compound; system; method; remark; ionization energy (adiabatic, cation rearranged) [eV]; EA_v [eV]; VDE (anion) [eV]
gaseous MnO2F; name: fluorodioxomanganese; PBE0-D3(BJ)//ωB97X-D3(BJ); "not checked against measurements; a ground state's spin is unsure"; 9.41; 2.92; 3.63